With r²SCAN molecular dynamics, we obtain for a recoiling Hf atom in HfO2 (monoclinic baddeleyite structure, axes a < b < c, β = 99°, bonded to 7 O, 192-atom cell at 0 K, kicked along [0.39 -0.19 -1], 57° from pointing at a bonded neighbour, on a line that passes 1.2 Å from the O atom 3.5 Å ahead, one trajectory after a recoil of 42.8 eV) (remark: may be off, as a trajectory didn't conserve energy well) a distance of the struck atom from its site (at 92.59 fs) of 3.72 Å, a distance of the struck atom from its site (at 138.32 fs) of 3.88 Å, a distance of the struck atom from its site (at 208.14 fs) of 3.98 Å, a distance of the struck atom from its site (at 309.01 fs) of 3.79 Å, a distance of the struck atom from its site (at 462.7 fs) of 3.17 Å and a distance of the struck atom from its site (at 695.07 fs) of 0.95 Å.

With r²SCAN molecular dynamics, we obtain for a recoil event initiated on the antimony sublattice of Sb2Te3 (tetradymite structure, PKA bonded to 6 Te, 140-atom supercell at 0 K, r2SCAN+rVV10 lattice, recoil along [-1 0.39 0.61 0.14], 19° from the nearest bond direction, impact parameter 1.0 Å with the Te atom 2.8 Å ahead, single trajectory at 20.6 eV recoil energy) a distance of the struck atom from its site (at 77.94 fs) of 2.40 Å, a distance of the struck atom from its site (at 114.58 fs) of 3.04 Å, a distance of the struck atom from its site (at 170.48 fs) of 3.24 Å, a distance of the struck atom from its site (at 259.51 fs) of 3.48 Å, a distance of the struck atom from its site (at 387.01 fs) of 4.03 Å and a distance of the struck atom from its site (at 574.51 fs) of 3.78 Å.